Crystal	System	Theory	Remark	Result
the reaction MoCl4* → MoCl3* + Cl* on Mo(110) precovered with 3.6 C2H5 per nm²	1.12 nm² cell	harmonic transition-state theory on r2SCAN+rVV10//rev-vdW-DF2	the same calculation in rev-vdW-DF2 missed its lab check on clean surfaces' barriers; may be too fast, as any rise to the separated fragments isn't counted; further bonds break past the saddle	log10 of the reactive uptake coefficient at 300 °C, excluding site blocking by the layer 0.0
bond scission in SiBrI3* yielding SiI3* + Br* on Si-terminated TiSi(210) (axes chosen so that b < c < a)	-	harmonic transition-state theory on optB88-vdW//rev-vdW-DF2	the same calculation in rev-vdW-DF2 missed its lab check on barriers; it probably has a faster way to split; no saddle was found on the path	log10 of the probability of reaction per surface impingement from the gas at 300 °C 0.0
reaction Ir(EtCp)(chd)* → Ir(cyclo[CH2CHCHCHCHCH])(EtCp)* + H* on Ir(111) precovered with 7.4 O per nm²	1.61 nm² cell, chd: 1,3-cyclohexadiene	harmonic transition-state theory on RPBE//rev-vdW-DF2	any barrier to entering the layer is left out; may be too fast, as any rise to the separated fragments isn't counted	log10 of the reactive uptake coefficient at 300 °C, excluding site blocking by the layer -12.2
reaction Ru(C6H6)(chd)* → Ru(cyclo[CCHCHCHCHCH])(chd)* + H* on Ru(0001) precovered with 1.3 C6H6 per nm²	1.59 nm² cell, chd: 1,3-cyclohexadiene	harmonic transition-state theory on rev-vdW-DF2	this method missed its lab check on clean surfaces' barriers; the barrier may be too high, as the path starts above the reactants' lowest state; any barrier to entering the layer is left out	log10 of the reactive uptake coefficient at 300 °C, excluding site blocking by the layer 0.0
the reaction RhCp(CO)2* → Rh(cyclo[CCHCHCHCH])(CO)2* + H* on Rh(111) precovered with 1.3 (Cp) per nm²	1.57 nm² cell	harmonic transition-state theory on RPBE//rev-vdW-DF2	the barrier may be too high, as the path starts above the reactants' lowest state; may be too fast, as any rise to the separated fragments isn't counted	log10 of the reactive uptake coefficient at 300 °C, excluding site blocking by the layer -3.5
reaction Cu(acac)2* → Cu(acac)* + acac* on Al-terminated θ-CuAl2(001) precovered with 3.8 CH3 per nm²	1.83 nm² cell, acac: acetylacetonate	harmonic transition-state theory on RPBE//rev-vdW-DF2	the barrier may be far too high, as the path may not begin at the reactant's lowest pose; the surface itself rearranges; the layer rearranges into a higher form than its reference, and a lower one may exist; the search may have missed a lower arrangement of the layer; an earlier saddle may be higher; may be too fast, as any rise to the separated fragments isn't counted	log10 of the reactive uptake coefficient at 300 °C, excluding site blocking by the layer -2.1
reaction TiCpCl3* → TiCl3* + (Cp)* on Si-terminated C54-TiSi2(111)	-	harmonic transition-state theory on RPBE//rev-vdW-DF2	DFT didn't follow the whole path	log10 of the probability of reaction per surface impingement from the gas at 300 °C -23.6
H transfer to the surface (SiH4* → SiH3* + H*) on the Si-terminated (112) slab of tetragonal MoSi2 with a preadsorbed O layer of 12.1 atoms nm⁻²	slab cell with a surface area of 1.24 nm²	harmonic transition-state theory on rev-vdW-DF2	this method missed its lab check on clean surfaces' barriers; the layer has a lower arrangement that the search missed; the barrier may be too high, as the path starts above the reactants' lowest state; the surface itself rearranges; the layer rearranges into a higher form than its reference, and a lower one may exist; may include a further rebuilding of the surface	log10 of the reactive uptake coefficient at 300 °C, excluding site blocking by the layer -10.2
reaction CoCp(CO)2* → Co(cyclo[CCHCHCHCH])(CO)2* + H* on Si-terminated CoSi2(111) precovered with 16.1 Si per nm²	slab cell with a surface area of 1.49 nm²	harmonic transition-state theory on RPBE//rev-vdW-DF2	the barrier may be too high, as the path starts above the reactants' lowest state; the barrier may be too low, as DFT didn't follow the whole path; may be too fast, as any rise to the separated fragments isn't counted	log10 of the probability of reaction per surface impingement from the gas at 300 °C -15.3
reaction Ni(CO)4* → Ni(CO)3* + CO* on Al/Ni-terminated NiAl(110) precovered with 2.1 C2H5 per nm²	slab cell with a surface area of 0.94 nm²	harmonic transition-state theory on RPBE//rev-vdW-DF2	no saddle was found on the path; may be too fast, as any rise to the separated fragments isn't counted	log10 of the reactive uptake coefficient at 300 °C, excluding site blocking by the layer -6.0
reaction CoCp2* → Co(Cp)* + (Cp)* on Al/Co-terminated CoAl(110)	-	harmonic transition-state theory on r2SCAN+rVV10//rev-vdW-DF2	the same calculation in rev-vdW-DF2 missed its lab check on barriers; the saddle has no imaginary mode on a rigid slab; the energy of spin polarization is rev-vdW-DF2's; DFT didn't follow the whole path; the slab's lower magnetic state isn't used	log10 of the probability of reaction per surface impingement from the gas at 300 °C -1.8
the reaction AlH3(N(CH3)3)* → AlH3* + N(CH3)3* on Al/Sc-terminated Al3Sc(111) precovered with 10.3 Sc per nm²	1.16 nm² cell	harmonic transition-state theory on rev-vdW-DF2	this method missed its lab check on clean surfaces' barriers; may be too fast, as any rise to the separated fragments isn't counted; further bonds break past the saddle	log10 of the probability of reaction per surface impingement from the gas at 300 °C 0.0
splitting of AlH(CH3)2* into AlH(CH3)* and CH3* on the aluminum-terminated (100) face of RuAl already carrying 22.3 adsorbed ruthenium atoms per square nanometer	slab cell with a surface area of 1.07 nm²	harmonic transition-state theory on optB88-vdW//rev-vdW-DF2	the same calculation in rev-vdW-DF2 missed its lab check on clean surfaces' barriers; the barrier may be far too high, as the path may not begin at the reactant's lowest pose; the program warned about an electronic state; the layer is metastable; may be too fast, as any rise to the separated fragments isn't counted; further bonds break past the saddle	log10 of the probability of reaction per surface impingement from the gas at 300 °C 0.0